[DFT-HSE06] Ge on Se's site in free-standing monolayer 1T-PtSe2 (remark: a hybrid suits the metal reservoir poorly; a lower bound, as the guest's own compounds aren't counted; not checked against measurements): formation energy of the neutral defect under Pt-rich conditions, with μ_Ge referenced to diamond-structure Ge = 0.50 eV, formation energy of the neutral defect under Se-rich conditions, with μ_Ge referenced to diamond-structure Ge = 1.28 eV
[HISS] N vacancy close to the Si(111)/Si₃N₄ interface, 3.6 Å into the amorphous Si3N4 from interface 2, at a site bonded to 3 Si, Fermi level at the VBM of Si, against N2 molecules (remark: one site in one model; includes a wider rearrangement of the stack; its rebonding leaves an atom further out short of a bond; not converged with the cell's size; not checked against measurements): ΔEf, charge state +1 = 1.36 eV
[PBE0-D3(BJ) on r2SCAN+rVV10 geometries] bond-switching model of amorphous SiO₂ at normal density, reaction Si-O + NH3 → Si-NH2 + H-O of one molecule with one Si-O bond, at one 1.61 Å bond picked as typical, with the attacked Si bonded to 4 O, and the leaving O to 2 Si at an angle of 146° to the bond (remark: barely checked against measurements; the glass is a bond-switching model; probably about 0.2 eV too low, to judge by coupled cluster on molecules): energy of the transition state with respect to the separated reactants (free molecule and glass) = 1.85 eV
[DFT-HSE06] (11-23) twin boundary in corundum Al2O3 (remark: not checked against measurements): σGB (grain boundary energy) = 1.541 J m-2
[transition-state theory with Eckart tunneling on r2SCAN-D4//ωB97X-D3(BJ)] metathesis reaction CrO₂Cl₂ + Al(CH₃)₃ → CrO₂(CH₃)Cl + Al(CH₃)₂Cl in the gas phase (remark: not checked against measurements): log10 k_HPL at 100 °C (k in cm³/molecule/s) = -14.8, log10 k_HPL at 200 °C (k in cm³/molecule/s) = -15.0, log10 k_HPL at 300 °C (k in cm³/molecule/s) = -15.0, log10 k_HPL at 400 °C (k in cm³/molecule/s) = -15.0
[ωB97X-D3(BJ)] the gas-phase insertion NiCl2 + SiH2 → Ni(SiH2Cl)Cl (remark: a species has a lower, rearranged form; the bond is only partly broken in the product): Hirshfeld (stockholder) charge of nickel in the product = 0.04 e, Hirshfeld (stockholder) charge of silicon in the product = 0.34 e
[rev-vdW-DF2//r2SCAN+rVV10] α-AlF3(01-12) with one added AlF3 unit, reaction Al* + 3 F* + 2 NH3(g) → AlF3(NH3)2(g) at the added Al atom (originally bonded to 5 F), 1.92 nm² cell (remark: not checked against measurements): ΔE_overall per atom removed = 0.30 eV
[DFT-r2SCAN] Si (Fd3̄m), in shear on (111) along [11-2], other stresses relaxed: shear-induced dilatation at 21% shear strain = -1.5 %, shear-induced dilatation at 24.5% shear strain = -2.2 %, shear-induced dilatation at 28% shear strain = -2.9 %, shear-induced dilatation at 31.5% shear strain = -3.7 %, shear-induced dilatation at 35% shear strain = -4.7 %, shear-induced dilatation at 38.5% shear strain = -5.7 %
[HSE06 on r2SCAN geometries] amorphous InGaZnO4 of low density (5.53 g/cm³), O atom (bonded to 1 In and 2 Ga at 1.84 to 2.15 Å), defect-free, quenched sample 6 (remark: such values missed their lab check; a learned potential made the glass): C_Q(¹⁷O) = 6.05 MHz
[r2SCAN+rVV10] bilayer H-MoTe₂ at 0° twist with the stacking sequence AbA BcB, under a vertical pressure of 2 GPa, sites lettered from the bottom, anions in capitals (remark: not checked against measurements): calculated band gap Eg = 0.91 eV
[DFT-HSE06] HfO₂ (P4₂/nmc), Fe interstitial (Feᵢ), with the pure elements as reservoirs (remark: a lower state may be missing; an unsure finite-size correction; a hybrid suits this metal reservoir poorly; not checked against measurements): ΔEf(q = +6) with the Fermi energy at the VBM = -12.28 eV
[HSE06 ΔSCF on r2SCAN geometries] amorphous In-Ga-Zn oxide (In:Ga:Zn = 1:1:4), O atom (neighbours Ga at 1.87 Å (which has 4 O), Zn at 1.92 Å (4 O), Zn at 2.05 Å (4 O), In at 2.27 Å (6 O); 3.22 Å from the defect) at interstitial H (charge -1; as H on metal; nearest metals Ga at 1.5 Å, In at 2.3 Å, Zn at 2.5 Å, Zn at 2.5 Å and Zn at 3.1 Å) (remark: not checked against measurements; a learned potential made the glass; usually not the lowest form at this charge; includes a lasting rearrangement of the glass; without the cell's charged background, about 0.2 eV higher per unit of positive charge): ΔBE(O 1s) relative to the O mean in the defect-free film = 0.45 eV
[PBEsol + transition-state theory with r2SCAN vibrations] ScSi (Cmcm), 0.2 at.% excess Si (remark: the same calculation in r2SCAN missed its lab check on diffusion in compounds; a lower path may exist): Ea(Si, ∥ c, 300 °C) for net transport, non-tracer = 2.53 eV, log10 of the mass-transport (non-tracer) diffusion coefficient of Si along the c axis in cm²/s at 100 °C = -40.0, log10 of the mass-transport (non-tracer) diffusion coefficient of Si along the c axis in cm²/s at 300 °C = -28.2, log10 of the mass-transport (non-tracer) diffusion coefficient of Si along the c axis in cm²/s at 400 °C = -24.8
[ωB97M-V//ωB97X-D3(BJ)] dissociative electron attachment to gas-phase (CF₃CO)₂O yielding CF₃C(O)OC(O)CF₂⁻ + F, parent molecule: trifluoroacetic anhydride (remark: not checked against measurements): 0 K thermochemical threshold energy = 2.27 eV
[r2SCAN-D4//ωB97X-D3(BJ)] gaseous TaF5(OH2), name: aquapentafluorotantalum (remark: not checked against measurements): vertical ionization energy = 12.89 eV, adiabatic ionisation energy to the rearranged cation = 11.67 eV, vertical electron affinity (VEA) = 0.41 eV, EA (adiabatic) = 0.47 eV, anion vertical detachment energy = 1.67 eV
[HSE06 ΔSCF on r2SCAN geometries] wurtzite ZnO (P63mc), Mg on Zn's site next to interstitial H, charge +1, atom: O with 1 H at 0.97 Å, 1 Mg at 2.00 Å and 2 Zn at 2.06 to 2.07 Å, 1.0 Å from the defect (remark: such values missed their lab check): O 1s core-level shift (CLS) referenced to the ideal bulk crystal = 2.56 eV
[DFT-r2SCAN] substitutional Cl_N in the a-HfO₂-based stack between TiN(001) electrodes, O excess 5.2 nm⁻², in the electrode's outer plane at interface 1, at a site bonded to 1 Hf + 5 Ti, 8.6×10¹³ per cm² (remark: one site in one model; includes another atom's leaving its site; not checked against measurements): E_form (EF = electrode Fermi level, μ referenced to molecular Cl₂ and N₂) = 0.88 eV
[DFT (LDA)] HfO₂ (Pca2₁) doped with Si at 6.25% of the cation sublattice, stress-free, one quasi-random Hf30Si2O64 cell, single domain, axis 1 the long one and 3 along the polarization as counted from fluorite (remark: not checked against measurements): stress-form piezoelectric constant (e33) = -1.78 C/m2, stress-form piezoelectric constant (e31) = -2.01 C/m2, stress-form piezoelectric constant (e32) = -1.57 C/m2, stress-form piezoelectric constant (e15) = -0.44 C/m2, stress-form piezoelectric constant (e24) = 1.04 C/m2
[LAK on r2SCAN geometries] a-In-Zn-O (cation ratio In:Zn = 5:1), In atom (bonded to 6 O; to 5 O without the defect; 3.80 Å from the defect) at an O vacancy holding two H (charge 0; as two H on metals; the missing O was bonded to 3 In; nearest metals In at 2.0 Å, In at 2.1 Å, In at 2.3 Å, In at 2.8 Å and In at 3.3 Å) (remark: such values missed their lab check, which had only other elements; a learned potential made the glass): ¹¹⁵In C_Q = 252 MHz
[PBEsol + defect scattering theory] Al3Zr (I4/mmm), Cl on Al's site, the 4c Al site, D023 structure (remark: not checked against measurements): direction-averaged residual resistivity per atomic percent in the dilute limit = 32.1 μΩ cm per at.%
[optB88-vdW//rev-vdW-DF2] adsorbed SiI₃ on the Si termination of C49-TiSi₂(021) (indexed with a < c < b) (remark: the same calculation in rev-vdW-DF2 missed its lab check; the surface itself rearranges; an adsorbate has partly split; some starts fell apart, so it may be short-lived): ΔEf (vs. HI(g), SiH₄(g), H₂(g)) = -3.45 eV
[rev-vdW-DF2] the reaction MoO(OH)Br2* + H* → MoOBr2* + H2O* on Mo(321) (remark: this method puts whole depositions too far uphill; a pose with a barely broken bond is lower): ΔE_rxn (species adsorbed separately) = 1.21 eV
[HSE06-D3(BJ)//r2SCAN+rVV10] MgCl₂(101̄4), reaction Mg(OCH3)* + Cl* → Mg vacancy + MgCl(OCH3)(g) at a top Mg atom (originally bonded to 5 Cl), 1.56 nm² cell (remark: not checked against measurements): energy required for desorption of the etch product = 4.05 eV
[transition-state theory on rev-vdW-DF2//r2SCAN+rVV10] bare (100) face of TiN, reaction [C2H5O]* + HfCl4 → Cl* + [C2H5O]HfCl3 at a full inhibitor layer of ethanol (bound by EtOH → C2H5O* + ½ H2; 6.7 per nm²), less one molecule per cell,, 1.78 nm² cell, gas at 10 Pa (remark: not checked against measurements; from a constrained structure, not a true saddle; in the adsorbed product the ligand only bridges to the surface; the constraint may raise the top; the products lie above the transition state; with estimated vibrations): log10(r_net / s⁻¹) per site at 150 °C, competing reactions neglected = -1.9, log10(r_net / s⁻¹) per site at 250 °C, competing reactions neglected = -1.6, log10(r_net / s⁻¹) per site at 350 °C, competing reactions neglected = -1.3
[harmonic transition-state theory on RPBE//rev-vdW-DF2] surface reaction SiHN(CH₃)₂_ads → SiN(CH₃)₂_ads + H_ads on single-crystal W(110): log10 of the reverse reaction rate per site in s⁻¹ at unit coverages and 300 °C = 2.9
[DFT-r2SCAN] amorphous phase of In-Ga-Zn-O with 4:2:3 cation stoichiometry, Ga atom (bonded to 4 O; to 5 O without the defect; 2.05 Å from the defect) at an O vacancy (charge +2; the missing O was bonded to 2 In, 1 Ga and 1 Zn; nearest metals Ga at 2.0 Å, In at 2.1 Å, In at 2.5 Å, Zn at 2.6 Å and Zn at 3.2 Å) (remark: not checked against measurements; a learned potential made the glass; without the cell's charged background, about 0.2 eV higher per unit of positive charge; with the core hole its sign may differ): initial-state Ga 1s binding energy relative to the average for gallium in the defect-free film = -0.22 eV, Ga 1s binding energy shift in the initial-state approximation, relative to the same atom without the defect = -0.06 eV
[ωB97M-V//ωB97X-D3(BJ)] the gas-phase dissociation MoCl4(OMe)⁻ → MoCl4 + OCH3⁻ (remark: not checked against measurements): energy of dissociation at 0 K = 4.46 eV
[rev-vdW-DF2 with HSE06 band edges] monoclinic ZrO2 (P21/c), interstitial H, with the pure elements as reservoirs (remark: a lower state may be missing; not checked against measurements): formation energy with the Fermi level at midgap = 0.06 eV, ground-state defect charge for EF − EV = Eg/2 = 1 e
[DFT-r2SCAN] Ir (Fm3̄m), Be substituting for Ir at the unstable stacking fault for 1/6[112̄] slip on (111): Bader charge on Be at the site closest to the fault plane = 1.61 e, distance between beryllium and its closest atom, for Be on the site nearest the fault plane = 2.6 Å, QTAIM charge of Be at a site remote from the fault = 1.63 e, Be nearest-neighbour distance far from the fault plane = 2.68 Å, relaxation volume far from the fault = -3.7 Å3
[PBE0-D3(BJ)//ωB97X-D3(BJ)] gas-phase dissociative ionization e⁻ + ZrCl2(OEt) → ZrCl2 + OEt⁺ (rearranged) + 2 e⁻ (remark: not checked against measurements): 0 K thermochemical threshold energy = 11.48 eV
[DFT-PBEsol] Ag, migration of the F interstitial, path: the lowest for long-range travel (remark: this method missed its lab check): diffusion barrier at -1.5% volume change under isotropic (hydrostatic) strain = 0.318 eV, diffusion barrier at +1.5% volume change under isotropic (hydrostatic) strain = 0.274 eV, minimum hopping barrier among orientations at ε_biaxial = -2% in the (111) plane = 0.245 eV, minimum hopping barrier among orientations at ε_biaxial = +2% in the (111) plane = 0.141 eV, lowest migration barrier over all orientations with uniaxial stress along [100] giving -1% strain = 0.297 eV, lowest migration barrier over all orientations with uniaxial stress along [100] giving +1% strain = 0.292 eV
[RPBE//r2SCAN+rVV10] Si(001)-2x1:H containing one Sn atom in the subsurface position right below the reaction site, reaction H* + H* → H2(g) (recombinative desorption) at the two atoms of one dimer (Si-H and Si-H), 2.36 nm² cell (remark: r2SCAN+rVV10 missed its lab check on barriers): activation energy = 2.44 eV, backward barrier from the adsorbed products = 0.69 eV